First-principles data

compound & system & method & remark & result \\
\hline
thermal ALD cycle MoOCl$_{3}$ / purge / CH$_{3}$CH$_{2}$OH / purge for Mo on Mo(110) & doses: 10 Pa for 2 s then 100 Pa for 10 s, with 5 s purges & a mean-field microkinetic model on r2SCAN+rVV10//rev-vdW-DF2 (worse than guessing on published processes) & this model missed its lab check; saturation is unsure, as dense layers rebuild the surface; no growth of Mo; that may be false, as this functional puts deposition too far uphill; not yet steady & net Mo growth per cycle at 100 °C 0.00 atoms/nm² \\
polar o-phase HfO$_{2}$ (Pca2_1) doped with Y on 6.25% of cation sites, with 1.56% of the O sites vacant for charge compensation and a further 1.56% vacant uncompensated & no applied stress, one quasirandom Hf$_{30}$Y$_{2}$O$_{62}$ supercell, lowest-energy route found for polarity inversion of 32 f.u., path unconstrained & HSE06 on r2SCAN+rVV10 geometries & not checked against measurements; a path that begins at a vacancy wasn't tried & polarization switching barrier 60.4 meV per formula unit \\